{"formula": "chalcostibite CuSbS2", "xc": "r²SCAN and r²SCAN+rVV10", "highest longitudinal-optic (LO) polar mode frequency [cm^-1]": 348}
{"formula": "YF3 (yttrium fluoride)", "sg": "P-3c1", "xc": "r²SCAN", "highest longitudinal-optic (LO) polar mode frequency [cm^-1]": 503}
{"formula": "spinel Ge3N4", "xc": "r²SCAN", "highest longitudinal-optic (LO) polar mode frequency [cm^-1]": 815}
{"formula": "Ba3NiRu2O9", "sg": "P63/mmc", "xc": "r²SCAN+U and PBEsol+U", "highest longitudinal-optic (LO) polar mode frequency [cm^-1]": 708}
{"formula": "CaAl4O7 (calcium aluminum oxide)", "sg": "Pmn21", "xc": "r²SCAN", "highest longitudinal-optic (LO) polar mode frequency [cm^-1]": 979}
{"formula": "K2PdC2 (potassium palladium carbide)", "sg": "P-3m1", "xc": "r²SCAN", "highest longitudinal-optic (LO) polar mode frequency [cm^-1]": 515}
{"formula": "MnTaO4 (manganese tantalum oxide)", "sg": "P-1", "xc": "r²SCAN+U and HSE06", "highest longitudinal-optic (LO) polar mode frequency [cm^-1]": 866}
{"formula": "Y3CuSnS7 (yttrium copper tin sulfide)", "sg": "P63", "xc": "r²SCAN", "highest longitudinal-optic (LO) polar mode frequency [cm^-1]": 397}
{"formula": "YBiO3 (yttrium bismuth oxide)", "sg": "R3c", "xc": "r²SCAN", "highest longitudinal-optic (LO) polar mode frequency [cm^-1]": 579}
{"formula": "Ba3AgBiO6 (barium silver bismuth oxide)", "sg": "R-3c", "xc": "r²SCAN", "highest longitudinal-optic (LO) polar mode frequency [cm^-1]": 538}
{"formula": "Ag2NiScF7", "sg": "Imm2", "xc": "r²SCAN+U and HSE06", "highest longitudinal-optic (LO) polar mode frequency [cm^-1]": 593}
{"formula": "KScF4 (potassium scandium fluoride)", "sg": "C2/m", "xc": "r²SCAN", "highest longitudinal-optic (LO) polar mode frequency [cm^-1]": 635}
{"formula": "MgMnF4 (magnesium manganese fluoride)", "sg": "P21/c", "xc": "r²SCAN+U and HSE06", "highest longitudinal-optic (LO) polar mode frequency [cm^-1]": 586}
{"formula": "Gd3Y13O24 (gadolinium yttrium oxide)", "sg": "P1", "xc": "r²SCAN and HSE06", "highest longitudinal-optic (LO) polar mode frequency [cm^-1]": 623}
{"formula": "K2SiO2N2H4", "sg": "P21/c", "xc": "r²SCAN", "highest longitudinal-optic (LO) polar mode frequency [cm^-1]": 3517}
{"formula": "bodieite (Bi2SO10Te2)", "xc": "r²SCAN", "highest longitudinal-optic (LO) polar mode frequency [cm^-1]": 1152}